DFT results

Q: What does r²SCAN on r²SCAN+rVV10 geometries give for the reaction Ti-O + NH3 → Ti-NH2 + H-O of one molecule with one Ti-O bond in amorphous TiO2 (at one 1.92 Å bond picked for a low transition state, with the attacked Ti bonded to 5 O, and the leaving O to 3 Ti at angles of 105° and 114° to the bond) (remark: the same calculation in r2SCAN+rVV10 missed its lab check on reaction energies; a learned potential made the glass; other bonds change too; the search is unsure in glasses with a metal; the attacked bond doesn't fully break)?
A: The reaction energy relative to the gas-phase molecule and the pristine glass (negative = exothermic) is 0.40 eV.